Within PBEsol ΔSCF on HSE06 geometries, an O atom (bonded to 3 Ga at 1.86 to 1.87 Å; 2.9 Å from the defect's centre; 3.3 Å into the amorphous InGa3Zn2O8 from the interface) at an O vacancy with added F (charge +1; 1.1 Å into the amorphous InGa3Zn2O8 from the interface) in a stack of amorphous InGa₃Zn₂O₈ capped with amorphous HfO₂ (remark: atoms' shifts narrowly missed their lab check; one small model of the interface; includes a wider rearrangement of the stack) is found to have a XPS binding-energy shift of O 1s from the same atom's defect-free value of 0.77 eV, a ΔE_B^initial(O 1s) vs. the same atom without the defect of 0.55 eV and a final-state contribution to the O 1s core-level shift relative to the same atom without the defect of 0.22 eV. Rh(CO)_ad on the RhAl(110) facet terminated by both Al and Rh and already bearing AlCl at a surface density of 4.9 nm⁻² (1.01 nm² cell) was studied in rev-vdW-DF2, where its closest Rh(ads)–Al(surf) contact equals 2.56 Å, its minimum Rh-Rh bond length between adsorbate and surface equals 2.91 Å, its r(Rh–C) within the adsorbate equals 1.90 Å and its r(C–O) within the adsorbate equals 1.15 Å. Within ωB97M-V//r2SCAN+rVV10, the ligand transfer F* + SiCl4 → Cl* + SiFCl3, which hands Cl to a top Mg atom (originally bonded to 5 F) on (110) MgF₂ (1.58 nm² cell) (remark: r2SCAN+rVV10 missed its lab check on barriers) is found to have a reaction barrier with respect to the adsorbed reactant of 0.68 eV, a saddle-point energy relative to the separated reactants of -0.04 eV and an E_TS − E_products(ads) of 0.38 eV. Within rev-vdW-DF2, CH3C(CH3)NCCH3 adsorbed on Al/Cu-terminated θ-CuAl2(101) (remark: this method missed its lab check) is found to have a formation energy w.r.t. CH₄(g) + NH₃(g) + H₂(g) of 4.56 eV.